Li2TiF6 [P42/mnm] was studied in HSE06 hybrid DFT, where its theoretical E$_{gap}$ equals 6.79 eV.